Q: What does DFT-r2SCAN give for vacancy-assisted palladium migration in HfN (space group #225) (substituting for Hf, as a complex with a vacant Hf site)?
A: The Q_Bader(Pd), lowest-energy state is 0.06 e, the magnetic moment of the palladium atom in the minimum-energy configuration is 0 Bohr magnetons, the defect-induced volume change upon relaxation, lowest-energy state is 1.9 Å3 and the shortest Pd-N distance in the lowest-energy state is 2.06 Å.